| crystal | symmetry | system | theory | remark | result |
|---|---|---|---|---|---|
| HI on C6H6-precovered Mo(110) (1.7 C6H6/nm²) | - | slab area 1.75 × 10⁻¹⁴ cm² per cell | RPBE//rev-vdW-DF2 | the same calculation in rev-vdW-DF2 missed its lab check on clean surfaces | adsorption energy E_ads (negative = bound) -0.22 eV |
| clean (100) surface of copper | - | band of the Mo-O stretch of O bonded to Cu and Mo (one mode per cell) at the reacting site after the step MoO2Cl2 → MoO2Cl* + Cl*, computational cell 1.0 nm² in area | DFT (PBEsol) | the product may have lower forms | d_avg of the bonds involved in the stretching mode 1.740 Å |
| Ir(MeCp)(cod) adsorbed on Ir(111) precovered with 3.7 NH per nm² | - | 1.61 nm² cell, cod: 1,5-cyclooctadiene | rev-vdW-DF2 | this method missed its lab check on clean surfaces; the layer has a lower arrangement that the search missed; the search may have missed a lower arrangement of the layer; it binds differently on the clean surface | adsorption energy penalty vs. the clean surface (positive = weaker binding) 0.23 eV |
| hydroxylated α-cristobalite SiO2(101) (single silanols, 4.9 OH/nm²) | - | N atom (in C2H7GaN; bonded to 2 H and Ga; accepting an H bond from O) of the adsorbed product of the step O-GaEt2* + NH3 → O-GaEt(NH2)* + C2H6 (earlier: GaEt3 binds at O-H and loses Et as C2H6), adsorbate coverage of 0.61 per nm² | PBEsol ΔSCF on r²SCAN+rVV10 geometries | its lab check passed, but had no case like this; the product may have lower forms | binding energy Eb of the nitrogen 1s level with respect to the vacuum level of the surface without adsorbates (calibrated to one measured line) 404.42 eV |
| Si-N cleavage reaction in the SiN_x wet etch by aqueous H3PO4 (model cluster Si(NH2)2(OH)-NHSiH3) | - | etchant conc. 1 M, 3 added explicit waters, 2nd alternate to the lowest path located, associative type | r²SCAN-D4/SMD//B3LYP-D4 | this method missed its lab check; ωB97M-V's Si-N barriers are far below those from measured etch rates | Gibbs energy of activation at 25 °C taken as the largest increase from the reactants or any preceding minimum 47.5 kJ/mol |
| the aqueous cleavage of the Si-O bond of Si(CH3)F2-OSiH3 (a cluster model of a low-k organosilicate) by H3PO4 | - | 3 further explicit waters, etchant at 1 mol/L, an alternative to the lowest path found, associative path | LC-ωPBE-D3(BJ)/SMD//B3LYP-D4 | this method missed its lab check | Gibbs energy of activation at 25 °C taken as the largest increase from the reactants or any preceding minimum 68.2 kJ/mol |
| gaseous P(CF3)3 | - | name: tris(trifluoromethyl)phosphine | G0W0@ωB97X-D3(BJ)//ωB97X-D3(BJ) | - | binding energy of occupied level 1, counted from the highest, with levels of like energy grouped 11.8 eV; binding energy of occupied level 2, counted from the highest, with levels of like energy grouped 13.6 eV; binding energy of occupied level 3, counted from the highest, with levels of like energy grouped 16.0 eV; binding energy of occupied level 4, counted from the highest, with levels of like energy grouped 16.3 eV; binding energy of occupied level 5, counted from the highest, with levels of like energy grouped 16.7 eV; binding energy of occupied level 6, counted from the highest, with levels of like energy grouped 17.5 eV |
| HfO2 | Pca21 | Ti on Hf's site, charge -1, spin 1/2, about C1 symmetry, nucleus: O with 1 Ti at 2.12 Å and 3 Hf at 2.12 to 2.22 Å, 2.12 Å from the atom with the most spin | r²SCAN on HSE06 geometries | the electron may be partly the host's own; in a test radical the isotropic part was over 25% off the all-electron value | ¹⁷O isotropic hyperfine coupling constant 0.96 MHz; uniaxial hyperfine constant b of the oxygen-17 nucleus (A∥ = a + 2b) -1.41 MHz |
| Zn on Si's site near the interface of pseudomorphic Si0.75Ge0.25 on Si(001) | - | 2.0 Å into the Si from interface 1, at a site bonded to 4 Si | HSE06 hybrid DFT | one site in one model | net spin magnetic moment in charge state -1 1 μB; minimum bond length at the Zn atom (Zn–Si bond), charge state -1 2.350 Å; IAO partial charge on Zn (charge state -1) 1.23 e; max. Hirshfeld spin per atom (Si, q = -1) 0.22 μB |
| the reactant complex of the gas-phase protolysis VCl4 + CH3OH → V(CH3O)Cl3 + HCl | - | doublet | ωB97M-V//ωB97X-D3(BJ) | not checked against measurements | H − H(separated reactants) at 298 K -47.7 kJ/mol |
| hexagonal La2O3 | - | nickel-for-lanthanum substitution, charge +1, spin 2, about Cs symmetry, nucleus: La with 7 O at 2.32 to 2.68 Å, 5.97 Å from the atom with the most spin | DD-PBE0 on HSE06 geometries | a lower, rearranged state exists | site spin magnetisation (Voronoi-cell integration) 0.013 electrons |
| an O dangling bond (backed by one Si) near the interface of SiO2 on 3C-SiC(001) | - | 3.6 Å into the amorphous SiO2 from interface 1 | TASK | one site in one model; its depth differs with its charge; the same calculation in HSE06 missed its lab check | transition level above valence band of 3C-SiC (0/-1) 1.03 eV |
| hydroxylated α-Al2O3(1-102) surface with 4.1 terminal and 4.1 bridging OH groups per nm² | - | Cl atom (in Cl3Si; bonded to Si; one of 3 alike) of reacted SiCl4 (split into Cl3Si (on O) and Cl (on Al)), adsorbate coverage of 0.82 per nm² | r²SCAN on r²SCAN+rVV10 geometries | other products may be lower | Q_Bader of Cl (ground state) -0.72 e; net Bader charge of the core-ionized chlorine atom, core-hole charge included 0.04 e; screening electrons gained by the adsorbate with the core hole (Bader count, which overstates charge transfer) 0.11; full span of initial-state Cl 2p3/2 XPS shifts within the set of like atoms (highest − lowest) 0.36 eV |
| a-Ga2O3 | - | O atom (bonded to 3 Ga at 1.82 to 1.93 Å) (the higher in coupling of 2 such), melt-quench model no. 8, without defects | r²SCAN with semicore states | such values missed their lab check; a learned potential made the glass | nuclear quadrupole coupling constant C_Q of ¹⁷O 5.93 MHz |
| clean (110) surface of tantalum | - | surface Ta atom (bonded to H and 10 Ta; level with the adsorbate-free surface's top heavy atom; one of 3 alike) beside reacted SiH3(NiPr2) (split into C6H14NSi (on Ta) and 3 × H (on Ta)), adsorbate coverage of 0.81 per nm² | r²SCAN ΔSCF on r²SCAN+rVV10 geometries | its lab check passed, but had no case like this; other products may be lower | Ta 4f7/2 core-level binding energy relative to EF (calibrated against one experimental peak) 21.87 eV; Ta 4f7/2 relative binding energy (substrate line set to zero) 0.30 eV; initial-state term of ΔEB(Ta 4f7/2) relative to the substrate line 0.40 eV; core-hole screening contribution to the Ta 4f7/2 BE shift relative to the substrate signal -0.10 eV |
| Al-Zr compound Al3Zr | I4/mmm, No. 139 | freestanding [110]-oriented nanowire, 0.56 nm in diameter,, D0₂₃ structure, 8 atoms per repeat unit, composition Al6Zr2 | r2SCAN meta-GGA | this method missed its lab check on elements' work functions; partly reconstructed from the ideal cut; magnetic here, unlike the bulk, perhaps spuriously | workfunction ϕ 3.57 eV |
| a-Ga-Zn-O (cation ratio Ga:Zn = 5:1) | - | Ga atom (bonded to 4 O; 2.99 Å from the defect) at interstitial H (charge +1; as a hydroxyl; nearest metals Ga at 2.4 Å, Zn at 2.5 Å, Ga at 3.0 Å, Ga at 3.1 Å and Ga at 3.2 Å) | r2SCAN meta-GGA | such values missed their lab check; a learned potential made the glass | nuclear quadrupole coupling constant C_Q of ⁷¹Ga 21.5 MHz; electric-field-gradient (EFG) asymmetry η 0.79 |
| a-In-Ga-O (cation ratio In:Ga = 3:1) | - | O atom (bonded to 2 In and 1 Ga; 3.07 Å from the defect) at interstitial H (charge -1; as H on metal; nearest metals Ga at 1.6 Å, Ga at 2.9 Å, In at 2.9 Å, In at 3.0 Å and Ga at 3.2 Å) | LAK on r²SCAN geometries | such values missed their lab check; a learned potential made the glass; usually not the lowest form at this charge | nuclear quadrupole coupling constant C_Q of ¹⁷O 4.90 MHz |
| titanium in place of an nickel atom in amorphous Ni55W45 | - | site average | r2SCAN meta-GGA | not checked against measurements; a learned potential made the glass | energy of substitution with Ti and Ni chemical potentials taken from the bulk elements -0.27 eV |
| anatase TiO2 co-doped with 1 La and 1 Sb on Ti sites per 16 formula units | - | lowest-energy config. found, stress σ = 0, s.g. P1 | r²SCAN+rVV10 | not checked against measurements; functionals give different space groups | max. O displacement from ideal site 0.80 Å |
| gas-phase ligand exchange between TaH(CH3)3Cl and AlH3 to form TaH2(CH3)3 and AlH2Cl | - | - | PBE0-D3(BJ)//ωB97X-D3(BJ) | not checked against measurements | heat of reaction ΔH at 298 K 15.9 kJ/mol |
| reaction AlH(CH3)2* → Al(CH3)2* + H* on Al-terminated RuAl(100) precovered with 1.9 tmm per nm² | - | 1.07 nm² cell, tmm: trimethylenemethane | r²SCAN+rVV10//rev-vdW-DF2 | this method puts whole depositions too far uphill | ΔE of reaction with adsorbates at infinite separation 0.92 eV |
| amorphous oxide with a metal composition of In:Ga:Zn = 2:1:1 | - | In atom (with a share of the trapped electrons; neighbours O at 2.12, 2.16, 2.29 and 2.34 Å; nearest metal In at 3.02 Å; 2.07 Å from the defect) at an O vacancy holding one H (charge -1; as H on metal; the missing O was bonded to 2 In and 1 Ga; nearest metals In at 2.0 Å, In at 2.1 Å, Ga at 2.1 Å, Zn at 2.7 Å and Zn at 3.2 Å) | r2SCAN meta-GGA | not checked against measurements; a learned potential made the glass; it may ionize in a larger cell; metals trap two of the electrons, and in HSE06 such forms are almost never as stable as charge +1; without the cell's charged background, about 0.2 eV higher per unit of positive charge; with the core hole its sign may differ | initial-state indium 1s core-electron binding energy minus its mean value in the film without defects 0.04 eV; initial-state In 1s core-level binding energy shift relative to the same atom in the defect-free structure -0.08 eV |
| bare Ge(100), with buckled dimers (p(2×2)) | - | surface Ge atom (bonded to 3 Ge, and to N of the adsorbate; 0.5 Å below the adsorbate-free surface's top heavy atom) beside intact adsorbed NMe3, coverage 0.78 per nm² | r²SCAN on r²SCAN+rVV10 geometries | - | Q_Bader of Ge (ground state) 0.26 e; net Bader charge of the core-ionized germanium atom, core-hole charge included 0.05 e |